With RPBE ΔSCF on r2SCAN+rVV10 geometries, we obtain for a surface W atom (bonded to 10 W, and to Hf of the adsorbate; level with the adsorbate-free surface's top heavy atom) beside intact adsorbed HfCl4 on clean W(110) surface (adsorbed at a surface density of 0.88 × 10¹⁴ per cm²) (remark: its lab check passed, but had no case like this) a core-level W 4f7/2 binding energy (from the Fermi level, calibrated to one measured line) of 30.85 eV and a core-level W 4f7/2 binding-energy shift (relative to the substrate's own line) of -0.54 eV.
Calculations on a W atom (in C10H24N3W; bonded to 3 N, and to Ru of the surface) of reacted W(NtBu)2(NMe2)2 (split into C10H24N3W (on Ru) and C2H6N (on Ru)) on clean Ru(0001) surface (adsorbed at a surface density of 0.63 × 10¹⁴ per cm²) with r2SCAN ΔSCF on r2SCAN+rVV10 geometries (remark: its lab check passed, but had no case like this; its calibration, in a metal, may not carry over; other products may be lower; less sure for a transition metal in a compound) yield a core-level W 4f7/2 binding energy (from the Fermi level, calibrated to one measured line) of 32.09 eV.
Calculations on a W atom (bonded to 8 W at 2.55 to 3.27 Å and 2 Hf at 2.80 to 3.18 Å; in the electrode's outer plane that the polarization points towards) in a stack of W(001)/orthorhombic Hf0.5Zr0.5O2/W(001) stack with PBEsol ΔSCF on r2SCAN geometries (remark: atoms' shifts narrowly missed their lab check; one small model of the interface) yield a core-level W 4f7/2 binding energy (from the Fermi level, calibrated to one measured line) of 30.65 eV, a core-level W 4f binding-energy shift (relative to the mean line inside the electrode) of -0.39 eV, an initial-state part of the W 4f shift (relative to the mean line inside the electrode) of -0.25 eV and a final-state (screening) part of the W 4f shift (relative to the mean line inside the electrode) of -0.14 eV.
Calculations on a W atom (bonded to 1 O at 2.27 Å, 8 W at 2.60 to 3.40 Å and 1 Al at 2.73 Å; in the electrode's outer plane) in a stack of W(110)/a-Al2O3/W(110) MIM structure with 6.2 added oxygen atoms per nm² with r2SCAN ΔSCF (remark: atoms' shifts narrowly missed their lab check; one small model of the interface; the stack has a lower, rebuilt form) yield a core-level W 4f7/2 binding energy (from the Fermi level, calibrated to one measured line) of 30.92 eV and a core-level W 4f binding-energy shift (relative to the mean line inside the electrode) of -0.19 eV.
Calculations on a W atom (in Cl2OW; bonded to O and 2 Cl, and to Si of the surface) of reacted WOCl4 (split into Cl2OW (on Si) and 2 × Cl (on Si)) on bare Si(100) p(2×2) surface with tilted dimers (adsorbed at a surface density of 0.85 × 10¹⁴ per cm²) with r2SCAN ΔSCF on r2SCAN+rVV10 geometries (remark: its lab check passed, but had no case like this; its calibration, in a metal, may not carry over; other products may be lower; less sure, as electrons probably drifted into a level that the hole pulls down; less sure for a transition metal in a compound) yield a core-level W 4f7/2 binding energy (from the vacuum level of the adsorbate-free surface, calibrated to one measured line) of 37.82 eV.
Calculations on a surface W atom (bonded to 5 O; 2.4 Å below the surface's top heavy atom; one of 4 alike) of clean monoclinic WO3(001) surface with PBEsol ΔSCF on r2SCAN+rVV10 geometries (remark: its lab check passed, but had no case like this; its calibration, in a metal, may not carry over; functionals disagree widely; less sure for a transition metal in a compound) yield a core-level W 4f7/2 binding energy (from the vacuum level, calibrated to one measured line) of 41.37 eV.
With r2SCAN ΔSCF on HSE06+D3(BJ) geometries, we obtain for the mean line of the regular W atoms inside the monolayer WS2 in a stack of HfO2 (amorphous) on WS2 (monolayer) (remark: one small model of the interface) a core-level W 4f7/2 binding energy (from the valence band maximum of monolayer WS2, calibrated to one measured line) of 31.62 eV.
Calculations on a W atom (bonded to 6 C, and to Mo of the surface) of intact adsorbed W(CO)6 on clean Mo(110) surface (adsorbed at a surface density of 0.89 × 10¹⁴ per cm²) with PBEsol ΔSCF on r2SCAN+rVV10 geometries (remark: its lab check passed, but had no case like this; partly dissociated, with a bond stretched by over 18%; its calibration, in a metal, may not carry over; less sure for a transition metal in a compound) yield a core-level W 4f7/2 binding energy (from the Fermi level, calibrated to one measured line) of 31.44 eV.
Calculations on a W atom (bonded to 1 N at 1.97 Å, 1 O at 2.09 Å and 8 W at 2.75 to 3.29 Å; bonded to the added N; in the electrode's outer plane) at interstitial N (1.7 Å into the monoclinic HfO2(010) from the electrode's outer plane) in a stack of monoclinic HfO2(010) between W(110) electrodes with 5.6 more O per nm² with LAK ΔSCF on r2SCAN geometries (remark: atoms' shifts narrowly missed their lab check; one small model of the interface; atoms move off their sites) yield a core-level W 4f7/2 binding energy (from the Fermi level, calibrated to one measured line) of 31.44 eV and a core-level W 4f binding-energy shift (relative to the mean line inside the electrode without the defect) of 0.28 eV.
With r2SCAN ΔSCF on r2SCAN+rVV10 geometries, we obtain for a W atom (in Cl4W; bonded to 4 Cl, and to Ni and Al of the surface) of reacted WCl6 (split into Cl4W (on Al and Ni) and 2 × Cl (on Al and Ni)) on bare NiAl(110) (coverage 1.08 per nm²) (remark: its lab check passed, but had no case like this; its calibration, in a metal, may not carry over; other products may be lower; less sure for a transition metal in a compound) a core-level W 4f7/2 binding energy (from the Fermi level, calibrated to one measured line) of 31.88 eV.
Calculations on a W atom (bonded to 3 O at 2.17 to 2.25 Å and 8 W at 2.71 to 3.22 Å; in the electrode's outer plane) in a stack of W(110)/a-SiO2/W(110) MIM structure with 1.8 added oxygen atoms per nm² with LAK ΔSCF on r2SCAN geometries (remark: atoms' shifts narrowly missed their lab check; one small model of the interface; the stack has a lower, rebuilt form) yield a core-level W 4f7/2 binding energy (from the Fermi level, calibrated to one measured line) of 31.77 eV and a core-level W 4f binding-energy shift (relative to the mean line inside the electrode) of 0.59 eV.